First-principles data

With r²SCAN on r²SCAN+rVV10 geometries, we obtain for a C atom (bonded to 3 H and Si; one of 3 alike) of intact adsorbed SiMe3(NMe2) on clean C54-TiSi2(001) (0.64 nm⁻² coverage) (remark: the thin slab distorts; the surface is metastable, as it has a lower form; a bond of the surface opens; the hole is probably overscreened in this small cell; a charge-transfer final state, so the main line may lie higher) an atoms-in-molecules (AIM) charge on C with the core vacancy present and its charge counted of -1.41 e and an extra electrons in the adsorbate's Bader volumes with the core hole relative to the ground state (overestimate of charge transfer) of 0.51. Calculations on a pair of N atoms occupying interstitial sites in Al (aluminum) (Fm-3m) (pair at 2.55 Å in a cell of 108 lattice sites, bridged by 2 host atoms, 4 Al in the first shell of each N) with r²SCAN (remark: not checked against measurements; the interaction reaches far, so further shells and periodic images may matter) yield an Eb (positive if bound) of -0.356 eV. Calculations on the reaction MoH2(EtCp)2(g) + 4 CH3CH(CH3)OH(g) → Mo(s) + 4 CH3C(CH3)O(g) + 7 C2H4(g) with CCSD(T) with measured sublimation enthalpies yield a heat of reaction at 298 K (ΔH) of 4.59 eV. With PBEsol, we obtain for the band of the antisymmetric deformation of SiH3 bonded to Ge (4 modes per cell) at the reacting site after the step Si2H6(g) → SiH3* + SiH3* (at the two atoms of one dimer (bare Ge and bare Ge)) on otherwise H-covered Si(001)-2×1 (2.4 nm² cell) (remark: not checked against measurements; the product may have lower forms; rough, from few k-points) an in-plane IR intensity per cell (x + y) of 260 km/mol. Calculations on the gas-phase reaction InCl2(NiPr2) → InHCl2 + iPrN=CMe2 with CCSD(T)//PBE0-D3(BJ) (remark: not checked against measurements) yield a ΔrH(298 K) of 81.1 kJ/mol. Calculations on the reaction [C6H5N]H* + Hf(NEtMe)4 → [C6H5N]Hf(NEtMe)3* + HNEtMe (Hf(NEtMe)4 = tetrakis(ethylmethylamido)hafnium) at a full inhibitor layer of aniline (bound by aniline + OH* → C6H6N* + H2O; 4.2 per nm²) on amorphous HfO2 with 6.7 OH per 100 Å² of surface (10 Pa gas pressure, 1.19 nm² cell) with transition-state theory on rev-vdW-DF2//r²SCAN+rVV10 (remark: not checked against measurements; a higher saddle may lie on the way; an unconfirmed saddle; crowded by its periodic images; one patch of a glass that a learned potential made; with estimated vibrations) yield a base-10 logarithm of the unimolecular rate constant from the adsorbed state in s⁻¹ at 250 °C of -13.5. Calculations on wurtzite-type AlN with calcium substituted on 16.7% and zirconium on 16.7% of the cation sites (zero pressure, one Al32Ca8Zr8N48 SQS, single-domain state) with r²SCAN+rVV10 (remark: not checked against measurements) yield a piezoelectric tensor element e33 of 1.80 C/m², a piezoelectric tensor element e31 of -0.75 C/m², a piezoelectric tensor element e15 of -0.33 C/m² and an effective piezoelectric stress coefficient e31,f of a clamped film of -1.70 C/m². Calculations on HfRe2 (P63/mmc) (relaxed using the r2SCAN functional) with HSE06 yield a ρλ along the a axis at constant λ of 13.7 ×10⁻¹⁶ Ω m², a ρ₀λ product along c (constant mean free path approximation) of 10.9 ×10⁻¹⁶ Ω m² and a ρλ product (constant mean free path, from the direction-averaged conductivity) of 12.6 ×10⁻¹⁶ Ω m². With r²SCAN + a Boltzmann size-effect model, we obtain for Mg2Cu (Fddd) (upper face (100), I parallel to the (100) plane and ⊥ [010], single grain, diffuse surfaces (p = 0), lattice axes ordered a < b < c) (remark: not checked against measurements; its bulk resistivity comes from a calculation that missed its lab check) a square-wire resistivity at 295 K and 5 nm linewidth of 47.4 μΩ·cm, a square-wire resistivity at 295 K and 10 nm linewidth of 27.3 μΩ·cm and a square-wire resistivity at 295 K and 20 nm linewidth of 17.1 μΩ·cm. With PBEsol ΔSCF on r²SCAN+rVV10 geometries, we obtain for a surface O atom (bonded to Si, and to Al of the adsorbate; 1.7 Å below the adsorbate-free surface's top heavy atom) beside reacted AlCl3 (split into AlCl2 (on O) and Cl (on Si)) on dried amorphous SiO2 surface with strained, exposed Si and a free OH density of 1.4 nm⁻² (0.69 nm⁻² coverage) (remark: its lab check passed, but had no case like this; one small patch, and a learned potential made the glass; the surface is metastable, as it has a lower form; other products may be lower) an O 1s binding energy (referenced to the vacuum level of the adsorbate-free surface, calibrated to one measured line) of 537.08 eV and an O 1s chemical shift referenced to the substrate's own O 1s line of -1.10 eV. With RPBE//r²SCAN+rVV10, we obtain for the reaction Zn(CH3)2(g) → ZnCH3* + CH3* (dissociative adsorption; ZnCH3 goes to the P atom and CH3 to the In atom) at two top atoms that surface each other across a trough (bare In and bare P) on clean InP(110) surface (1.47 nm² slab cell) (remark: r2SCAN+rVV10 missed its lab check on barriers) an Ea (relative to the adsorbed state) of -0.16 eV, an energy of the transition state above the separated reactants of 0.15 eV, an activation energy for the back reaction of 0.19 eV and an overall energy barrier (largest rise from any state to a later one) of 0.31 eV. With r²SCAN+rVV10, we obtain for TiO2:Ga,Sb (rutile, 4 Ga_Ti + 4 Sb_Ti in 8 f.u.) (lowest-energy config. found, stress = 0, SG P-421m, ideal rutile axes a ≤ b) (remark: not checked against measurements) a lattice parameter along the a axis of 4.597 Å, a lattice parameter b of 4.597 Å, a lattice constant c of 3.050 Å and a unit-cell volume per formula unit (V/Z) of 32.23 Å^3. Calculations on amorphous In-Ga-Zn-O (In:Ga:Zn = 2:1:3) with r²SCAN (remark: a learned potential made the glass) yield an average length of In-O bonds of 2.187 Å, an average length of Ga-O bonds of 1.885 Å, an average length of Zn-O bonds of 2.008 Å, a mean CN(In) of 5.52, a mean CN(Ga) of 4.26 and a mean CN(Zn) of 4.17. With HSE06 + Boltzmann transport with a constant mean free path, we obtain for B2 RuAl (Pm-3m) (r2SCAN structure) (remark: not checked against measurements) an orbital magnetoresistance with the field perpendicular to the current (three-axis average, field × mean free path = 100 T nm) of 0.59 %, an orbital magnetoresistance with the field perpendicular to the current (three-axis average, field × mean free path = 1000 T nm) of 13 %, an orbital Δρ/ρ (B ∥ I, three-axis average, Bℓ = 100 T nm) of 0.17 % and an orbital Δρ/ρ (B ∥ I, three-axis average, Bℓ = 1000 T nm) of 2.5 %. With ωB97M-V/C-PCM//B3LYP-D4, we obtain for the aqueous cleavage of the Hf-O bond of Hf(OH)3-OTi(OH)3 (a cluster model of doped or mixed HfO2) by H3PO4 (extra explicit H2O: 3, etchant: 1 mol/L, path: alternative to lowest found, mechanism: metal binds incoming group first) (remark: this method missed its lab check; rough, as a constrained structure stands in for a saddle; the metal has fewer neighbors than in many solids, so may react far more easily than its film; the metal may hold too few waters; ωB97M-V's barriers on metals are below measured ones; forms with a further bridge, which can be much lower, were left out) an overall free-energy barrier ΔG‡ (25 °C, largest climb from the reactants or any earlier minimum) of 122.3 kJ/mol. With B3LYP-D4/C-PCM, we obtain for the first intermediate in the aqueous cleavage of the Si-O bond of Si(OH)3-OTi(OH)3 (a cluster model of a silicate of Ti) by H3PO4 (3 further explicit waters, etchant at 1 mol/L, associative path; at this point: adduct) a length of the Si–O bond to the leaving group of 1.662 Å. Calculations on 3C-SiC:Al (F-43m, 1.56% of Si sites, [Al] = 7.6×10²⁰ cm⁻³) (neutral dopants arranged periodically, fixed undoped r2SCAN cell, without spin-orbit interaction) with HSE06 on r²SCAN geometries (remark: this method missed its lab check) yield an optical effective mass of holes m*_opt of 0.728 m_e and an unscreened Drude plasma energy of 1.20 eV. With CCSD(T) with measured sublimation enthalpies, we obtain for the reaction Ru(dmbd)(CO)3(g) + 6 HCOOH(g) → Ru(s) + 15 CO(g) + 11 H2(g) (dmbd: 2,3-dimethylbutadiene) a heat of reaction at 298 K (ΔH) of 10.89 eV. Calculations on WCl5 adsorbed on clean Cu(111) surface (10 Pa gas pressure, 0.88 nm² cell) with transition-state theory on rev-vdW-DF2//r²SCAN+rVV10 (remark: this method missed its lab check on desorption) yield a log10 of the fractional coverage of physisorbed or chemisorbed intact molecules in equilibrium with the gas at 250 °C, not counting reactions of 0.0. Calculations on the initial uptake of MoCl5 after the inhibitor butylphosphonic acid (100 Pa; a layer with a one-molecule gap in each cell wherever it stays) on clean Mo(110) surface versus an a-SiO2 surface with 4.1 OH groups per nm² (p_precursor = 10 Pa) with transition-state theory on rev-vdW-DF2//r²SCAN+rVV10 (no better than guessing on published processes) (remark: this method missed its lab check on sticking probabilities; first steps on ideal surfaces, not a film's selectivity; one patch of a glass that a learned potential made; the limits are for a further step that takes 1 s or no time; the slab has a lower form; this approach missed its lab check on selectivity) yield a lower bound on log10(r_uptake on Mo(110) / r_uptake on SiO2) at 250 °C of -4.3 and an upper limit of the log10 uptake-rate ratio Mo(110)/SiO2 at 250 °C of 0.9. With ωB97M-V/C-PCM//B3LYP-D4, we obtain for the Ge wet-etch step modeled by Ge-Ge cleavage of the GeH2(GeH3)-GeH3 cluster with HF in water (3 extra explicit H2O, [etchant] = 1 M, direct route, no adduct) (remark: this method missed its lab check; the change with temperature is unreliable; ωB97M-V's barriers for Ge and SiGe are far above those from measured etch rates) a log10 of the per-bond transition state theory rate in s⁻¹ at 80 °C in 1 M etchant of -14.0. Calculations on the reaction O-H* + Hf(NEtMe)4 → O-Hf(NEtMe)3* + HNEtMe (Hf(NEtMe)4 = tetrakis(ethylmethylamido)hafnium) on Mo native oxide, modeled as a-MoO3 with 4.1 OH/nm² (10 Pa gas pressure, 1.46 nm² cell) with transition-state theory on HSE06-D3(BJ)//r²SCAN+rVV10 (remark: r2SCAN+rVV10 missed its lab check on sticking probabilities; an upper limit; no saddle was found; one patch of a glass that a learned potential made) yield a log10 of the reaction probability at 250 °C of 0.0. Calculations on a W_Ga center in InGaZnO4 (IGZO) (P2/m) (cation-ordered phase, lowest-total-energy configuration at each defect charge) with HSE06 (remark: not checked against measurements) yield a ΔE^f (q = +3, EF = Ev, hydrostatic, ΔV/V0 = -1.5%) of 269 meV, a ΔE^f (q = +3, EF = Ev, hydrostatic, ΔV/V0 = +1.5%) of -264 meV, a strain-induced shift in formation energy under -2% in-plane biaxial strain on (001), q = +3, EF = E_VBM of -188 meV, a strain-induced shift in formation energy under +2% in-plane biaxial strain on (001), q = +3, EF = E_VBM of 153 meV, a formation energy change ΔE_form at the VBM for defect charge +3 (uniaxial stress ∥ [100], -1% strain) of 2 meV and a formation energy change ΔE_form at the VBM for defect charge +3 (uniaxial stress ∥ [100], +1% strain) of -8 meV. With LDA on r²SCAN+rVV10 geometries, we obtain for a free-standing ZrO2 slab (parent phase: cubic Fm-3m, orientation: (110), cation layers: 7) (no adsorbates, symmetry imposed) (remark: not checked against measurements; keeps its phase only while its symmetry is held) a specific surface energy (mean of both faces) of 1.69 J/m2, a relative energy ΔE referenced to monoclinic P21/c bulk of 643.0 meV per cation and an absolute electrostatic potential energy difference between the vacuum regions on either side of the slab of 0.00 eV. Calculations on interstitial Fe in α-Al2O3 (R-3c) (charge -1, spin 1/2, about C1 symmetry, nucleus: O with 4 Al at 1.87 to 1.98 Å, 2.53 Å from the atom with the most spin) with HSE06 (remark: this charge is never the stable one) yield an isotropic ¹⁷O hyperfine constant A_iso of -21.2 MHz, an anisotropic part b of the ¹⁷O hyperfine interaction (A∥ = a_iso + 2b) of -2.84 MHz, a ¹⁷O CQ of 2.50 MHz, a quadrupolar asymmetry parameter ηQ of 0.57, a ∫(ρ↑ − ρ↓) dV over the atom's Voronoi cell of 0.020 electrons and a site-projected net spin of s character (PAW sphere) of 0.002 electrons. Calculations on the monocation [Mn(NH3)3(OH)(H2O)]⁺ in water solution (trigonal bipyramidal, sextet) with ωB97M-V/SMD//B3LYP-D4 with 12 explicit outer waters yield a total IAO charge on the outer water molecules of -0.04 e. With binary-encounter-Bethe (BEB) theory on Hartree-Fock orbitals with an ωB97M-V threshold, we obtain for gaseous IrF2(NH2) (name: amidodifluoroiridium) (remark: not checked against measurements; Hartree-Fock's electronic state may differ from DFT's) a Maxwellian electron-impact ionization rate coefficient at Te = 2 eV of 2.1e-16 m³/s, a Maxwellian electron-impact ionization rate coefficient at Te = 3 eV of 1.6e-15 m³/s, a Maxwellian electron-impact ionization rate coefficient at Te = 5 eV of 1e-14 m³/s and a Maxwellian electron-impact ionization rate coefficient at Te = 10 eV of 5.5e-14 m³/s. With RPBE//rev-vdW-DF2, we obtain for the reaction Ir(acac)(CO)2* + H* → Ir(CO)2* + Hacac* on Al/Ir-terminated IrAl(110) (Hacac: acetylacetone (enol), acac: acetylacetonate) (remark: the saddle is only one stage's, and another may be higher; DFT didn't follow the whole path) a reaction barrier referenced to the separately adsorbed reactants of 1.94 eV. Calculations on the reaction HN(CH3)2* → N(CH3)2* + H* on Al-terminated θ-CuAl2(001) with r²SCAN+rVV10//rev-vdW-DF2 (remark: not checked against measurements) yield an energy change of the surface reaction, each species adsorbed on its own of 0.03 eV. Calculations on an O atom (bonded to 2 In and 1 Ga; to 2 In, 1 Ga and 1 Zn without the defect; 3.52 Å from the defect) at interstitial H (charge +1; as a hydroxyl; nearest metals Zn at 2.3 Å, In at 2.6 Å, Ga at 2.7 Å, In at 2.7 Å and In at 2.9 Å) in amorphous In-Ga-Zn-O (In:Ga:Zn = 4:1:1) with r²SCAN (remark: such values missed their lab check; a learned potential made the glass; includes a lasting rearrangement of the glass) yield a C_Q(¹⁷O) of 4.33 MHz and a ηQ of 0.26. Calculations on the reaction HfCp(OMe)3 → C8H13HfO3* + H* (by C-H scission, with the H going to the surface's N; HfCp(OMe)3 = (cyclopentadienyl)trimethoxohafnium) on clean TiN(100) (lateral cell area: 1.16 nm²) with RPBE//r²SCAN+rVV10 (remark: not checked against measurements) yield a ΔE, separated reactants → adsorbed products of 1.13 eV. With RPBE on rescaled PBEsol geometries, we obtain for the densely packed, square-faceted A step on the (111) facet of CoSi2 (cobalt disilicide) (fluorite phase, monolayer step from vicinal (113), unreconstructed 5.4 Å terraces topped by an intact Si-Co-Si triple layer, PBEsol-preferred edge termination at the middle of the chemical potential range, its most undercoordinated atom Si with 5 neighbors, 1 extra Si per repeat unit beyond bulk and terraces) (remark: such dipoles came out smaller than the few measured ones) a step dipole moment per repeat unit (positive when it reduces the work function) of 0.227 D.